| formula | space group | case | theory | remark | result | observed |
|---|---|---|---|---|---|---|
| MoTa2Si6 | C222 | - | PBE | doubtful: it includes the strain energy of another functional's geometry | energy of formation -0.45 eV/atom | - |
| Hg10Ag2Cd3Te15 | P1 | two widely spaced dopants | MACE-MPA-0 (machine-learned potential) | doubtful | interaction energy of the pair (negative for attraction) 0.184 eV | - |
| RuRh | P-6m2 | (11-20) surface, 5.4 Å film | PET-MAD-S 1.6 (machine-learned potential) | - | surface energy 3.08 J/m2 | - |
| r-BN | - | neutral O interstitial (O(i)), 50-site supercell, μ_N at the N-rich limit | r2SCAN+rVV10 | - | defect formation energy 1.66 eV | - |
| Cu3InO2 | R-3m | - | MACE-MPA-0 (machine-learned potential) | without LO-TO splitting | top optical phonon 610 cm-1 | - |
| NbTi2N3 | Immm | - | r2SCAN | - | density of states within about 0.2 eV of the Fermi level 0.394 states/eV per atom | - |
| Sn2GeHfO8 | Pmmm | - | PBE | - | calculated band gap 1.03 eV | - |
| Hf2SSe2Te | P3m1 | neutral Hf vacancy (next to 3 Se and 3 Te), 24-atom cell | r2SCAN+rVV10+SOC | doubtful | density of states within about 0.4 eV of the Fermi level 0.176 states/eV per atom | - |
| LiNaSiH6(110) slab | F-43m | film 10.0 angstroms in thickness | r2SCAN | - | ionization energy 5.03 eV | - |
| Si2N2O | Cmc21 | (010) surface, 8.3 Å film | HSE06 | - | ionization energy 7.47 eV | - |
| NbSTe | P-6m2 | - | vdW-DF2 | doubtful | density of states within about 0.4 eV of the Fermi level 0.852 states/eV per atom | - |
| YCl | R-3m | sheet, 1-layer slab | rev-vdW-DF2 | - | cleavage energy 0.23 J/m2 | - |
| anatase TiO2(110) slab | I4_1/amd | film 6.7 angstroms in thickness | HSE06 | - | calculated band gap 3.67 eV | bulk TiO2 (anatase, I41/amd): band gap = 3.2 eV |
| NbSiC2(11-20) slab | R3m | film 8.0 angstroms in thickness | PBE | - | work function 3.98 eV | - |
| Ni2B(101) slab | I4/mcm | film 6.5 angstroms in thickness | PBE | - | work function 4.85 eV | - |
| TiZrSi2(010) slab | P2_1/m | film 7.4 angstroms in thickness | PW91 | - | calculated band gap 0.00 eV | - |